MgIrZn (No. 38) | DFT-PBEsol | ρ(300 K) 9 micro-ohm cm
NaLiAu$_2$Pb$_2$Te$_4$ (No. 3) | hybrid DFT (HSE06) | frequency of the lowest Γ-point optical mode (negative values denote imaginary frequencies) 25.96 cm⁻¹